Q: What does rev-vdW-DF2 give for RuCl2(CO)3 on Ru/Si-terminated CsCl-type RuSi(110) precovered with 10.3 H atoms per square nanometre (0.97 nm² cell)?
A: The d_min(Ru–Si), adsorbate Ru to surface Si is 2.46 Å, the d_min(Ru_ads-Ru_surf) is 2.88 Å, the d_min(C–Ru), adsorbate C to surface Ru is 2.15 Å, the d_min(Cl–Ru), adsorbate Cl to surface Ru is 2.56 Å, the longest ruthenium-carbon bond length in the adsorbate is 2.00 Å and the longest carbon-oxygen bond length in the adsorbate is 1.18 Å.